Simulation summary

With LAK with a full core hole on r²SCAN geometries, we obtain for an O atom (neighbours Ga at 1.84 Å (which has 4 O), In at 2.18 Å (6 O), In at 2.20 Å (6 O), Zn at 2.21 Å (4 O)) in a-InGaZnO (In:Ga:Zn = 5:1:3) (no defects, quench #1, broadening = 1 eV, energy calibrated to expt. ZnO peak) (remark: such values missed their lab check; a learned potential made the glass) an O K-edge absorption onset at a cross section of 0.25 Mb of 532.40 eV, an absorption-weighted mean photon energy ⟨E⟩ at the O K edge from 528 to 548 eV of 538.28 eV, a position of the 1st of 2 absorption peaks at the O K edge of 534.6 eV and an energy of the 2nd of 2 maxima in the oxygen K-edge X-ray absorption spectrum of 539.6 eV.
With ωB97X-D3(BJ), we obtain for gaseous TiCl(OEt)⁺ (doublet, cation of: chloro(ethoxo)titanium) a vibrational zero-point energy of 1.963 eV.
Calculations on F on O's site in amorphous In-Ga-Zn oxide (In:Ga:Zn = 3:1:2) (at an O site originally bonded to In at 2.07 Å, In at 2.13 Å, In at 2.15 Å, Fermi level at the conduction band minimum, against ½F2 and ½O2) with DD-PBE0 (remark: a learned potential made the glass; not checked against measurements; one site in one model; the ion has left its site, so it's more like an interstitial near a neutral vacancy) yield an energy required to form the defect in charge state -1 of -0.16 eV.
With transition-state theory on r²SCAN+rVV10 (no better than guessing on published processes), we obtain for the initial uptake of tricarbonyl(cycloheptatriene)molybdenum after the inhibitor pyridine (100 Pa; a layer with a one-molecule gap in each cell wherever it stays) on clean molybdenum (110) versus OH-terminated amorphous SiO2 (4.1 OH/nm²) (precursor gas at 10 Pa) (remark: this method missed its lab check on sticking probabilities; first steps on ideal surfaces, not a film's selectivity; one patch of a glass that a learned potential made; the slab has a lower form; this approach missed its lab check on selectivity; uptake on Mo(110) is rough; uptake on SiO2 may be too low) a lg of the substrate-to-substrate uptake rate ratio, Mo(110) divided by SiO2, T = 150 °C of -7.5.
Calculations on an ordered monolayer of the alkyne C20H38 (R-C≡CH → RCC* + ½ H2, R = octadecyl) on clean Mo(110) (4.09 molecules/nm², 2 per cell) with optB88-vdW on rev-vdW-DF2 geometries (remark: this kind of calculation missed its lab check; such changes were mostly too negative; noisy by about 0.05 eV) yield a work function change upon coating of -0.86 eV.
Calculations on an O atom (bonded to 2 In and 1 Zn; 2.12 Å from the defect) at interstitial H (charge +1; as a hydroxyl; nearest metals Ga at 2.5 Å, Zn at 2.6 Å, In at 2.8 Å, In at 2.8 Å and In at 3.0 Å) in a-InGaZnO (In:Ga:Zn = 2:2:1) with LAK on r²SCAN geometries (remark: such values missed their lab check; a learned potential made the glass) yield an electric quadrupole coupling constant C_Q of the O-17 nucleus of 3.96 MHz.
Calculations on the As–vacancy complex (As_N–V_N) in wurtzite gallium(III) nitride in P63mc (charge 0, spin 1/2, about Cs symmetry, nucleus: Ga with 3 N at 1.95 to 1.97 Å and 1 Ga at 2.61 Å, 3.21 Å from the atom with the most spin) with HSE06 yield a ⁶⁹Ga nuclear quadrupole coupling eQV_zz/h of 20.5 MHz, a quadrupole asymmetry parameter of 0.67, an atomic spin population (Voronoi partitioning) of 0.100 electrons, an integrated s spin density inside the atomic PAW sphere of 0.024 electrons, a PAW-sphere p spin population of the atom of 0.036 electrons and a Nd↑ − Nd↓ in the atom's PAW sphere of 0.009 electrons.
Calculations on the etch step (*O)3Si(OH) + HF(g) → (*O)2SiF(OH) + *OH (HF breaking the Si-O back bond) on amorphous SiO2 surface with 1.4 free OH/nm² (Si site, reactant r(Si-O) = 1.62, 1.64, 1.64, 1.66 Å, rupture of the 1.64 Å bond, A_cell = 1.45 nm²) with r²SCAN+rVV10 (remark: a lower adsorbed state, with the proton already passed, may exist; one patch of a glass that a learned potential made; one site of one small amorphous model; the surface is metastable, as it has a lower form) yield a zero-point vibrational energy (ZPVE) correction to the barrier height from the adsorbed state of -0.07 eV and a ZPE correction to the reactant adsorption energy of 0.08 eV.
Calculations on the etch step (*N)2(*NH)SiF + HF(g) → (*N)2SiF2···*NH2 (HF adding across the Si-N back bond (to *NH); biaxially strained by +4%) on β-Si3N4(0001) with 6.0 × 10¹⁴ NH2/cm² and 6.0 × 10¹⁴ NH/cm² (periodic slab with a lateral area of 1.62 nm²) with HSE06-D3(BJ)//r²SCAN+rVV10 (remark: r2SCAN+rVV10 missed its lab check on barriers; a higher saddle may lie on the way) yield an activation barrier relative to the adsorbed reactants of 1.28 eV, a ΔE‡ measured from the separated reactants of 0.61 eV and a reverse activation energy of 0.42 eV.
With r²SCAN+rVV10, we obtain for one adsorbed Cu atom at a B-type step (triangular microfacet) of Cu(111) with an alternating Cu–Ge step edge (remark: this method missed its lab check on metal adatoms; the added element's arrangement is assumed) a step-foot adsorption energy, E_ads = E(slab+atom) − E(slab) − E(atom) of -3.734 eV.
With r²SCAN-D4//ωB97X-D3(BJ), we obtain for the gas-phase dissociative electron attachment e⁻ + Mo(CO)3(PMe3) → Mo(CO)3⁻ + PMe3 (remark: not checked against measurements) a 0 K thermochemical threshold energy of 0.44 eV.
Calculations on a trivalent silicon defect (bonded to two Si and one O) capped with H near the (001) Si/SiO2 interface (1.3 Å deep in Si, measured from interface 1) with r2SCAN (remark: one site in one model; this method missed its lab check) yield a Si–H interatomic distance, q = 0 of 1.487 Å, a harmonic ν(Si-H) at charge state 0 of 2183 1/cm, a fundamental Si-H stretch frequency (anharmonic), charge state 0 of 2114 1/cm, a harmonic vibrational frequency of the Si-D stretch, charge 0 of 1571 1/cm and a Si-D stretch frequency including anharmonicity, defect charge 0 of 1535 1/cm.